DFT results

Ca1 O4 Sc2 (Fd-3m) was studied in DFT-PBEsol, where its CBM effective mass equals 0.84 mₑ. Ge4 Ir1 (P3<sub>1</sub>21) was studied in DFT-HSE06, where its volume per atom equals 17 Å³/atom. Br1 Hg1 I1 (Cmc2<sub>1</sub>) (at a pressure of 4 GPa) was studied in DFT-r2SCAN, where its median of the energy distribution of optical transitions equals 5.222 eV. Cd1 Pb1 Se1 Te1 (P4/nmm) was studied in DFT-r2SCAN, where its cell length a equals 4.469 Å, its c lattice constant equals 11.88 Å, its density equals 7.370 g/cc, its average nearest-neighbour interatomic distance equals 2.779 Å, its shortest Se–X distance (X in the first shell) equals 2.653 Å and its longest Se–X distance (X = first-shell neighbor) equals 3.160 Å. In experiments on unstrained SiO2 (amorphous), the band gap is 8.8 eV (photoconductivity threshold taken as the gap). Within DFT-HSE06, coesite (SiO2) (C2/c) (-2% biaxial strain in the (100) plane) is found to have a computed bandgap of 7.8 eV. Mn12 Si5 (R32) was studied in PET-OMat-S (machine-learned potential) (remark: without LO-TO splitting), where its highest-frequency Γ mode without LO–TO splitting equals 434 cm-1. Fe1 Ni4 Pt1 (Cmmm) was studied in DFT-r2SCAN, where its formation enthalpy equals -0.1 eV per atom. Within MS-PBEl, Cd3 Pb2 S6 Sn1 (P3m1) is found to have a formation enthalpy of -0.4 eV per atom. Within rev-vdW-DF2, Pt1 Se6 Sn1 Zr1 (P312) is found to have a CBM effective mass of 0.54 mₑ. Bi1 Fe1 O4 (I4<sub>1</sub>/a) (at a pressure of 6 GPa) was studied in DFT-PBEsol, where its volume per atom equals 12 Å³/atom. ordered Cd<sub>0.4</sub>Zn<sub>0.6</sub>Se<sub>0.6</sub>Te<sub>0.4</sub> (R3m) (at a pressure of 2 GPa) was studied in r2SCANh, where its computed bandgap equals 1.0 eV. Within PET-MAD-S 1.6+D3(BJ) (machine-learned potential), Bi3 Cu1 Se7 Si1 (P6<sub>3</sub>) is found to have a formation enthalpy of -0.4 eV per atom.